Calculated properties

Calculations on an O vacancy near the interface of SiO2 on Si3N4 (model 2) (2.2 Å into the amorphous SiO2 from interface 1, at a site bonded to 2 Si) with HISS (remark: one site in one model; shallow levels aren't counted) yield a preferred charge state for a Fermi level at the valence band top of amorphous Si3N4 of 2 e and a q(EF = E_CBM), a-Si3N4 of -1 e.